Simulation summary

Experimentally, NaInS2 (R-3m) has a band gap of 2.3 eV. GW (G0W0@r2SCAN) gives rhombohedral NaInS₂ in R3̄m a calculated minimum direct band gap of 3.52 eV, a quasi-particle pole strength at the valence band top of 0.76, a Z factor at the conduction band edge of 0.81, a calculated band gap in the presence of spin-orbit coupling of 3.29 eV and a calculated SOC-corrected minimum direct gap of 3.50 eV.

r2SCAN meta-GGA gives MgNi6Al3 in P21/m a resistivity–mean free path product along the worst axis of 23.5 ×10⁻¹⁶ Ω m².

r2SCAN meta-GGA gives monoclinic Fr₃PuF₇ in Cm an electron DOS mass m_de of 23 m0, a N_c at 300 K of 2.7e+21 cm^-3, a gap to the next-higher conduction band in the same spin channel of 0.14 eV, an opposite-spin CB edge relative to the overall CB minimum of 0.90 eV, a hole mass of 31 m0 and a m_dh* of 17 m0.

r2SCAN+U gives triclinic Rb₂Np₃O₈(TeO₃)₂ in P1̄ an enthalpy of formation of -2.38 eV per atom.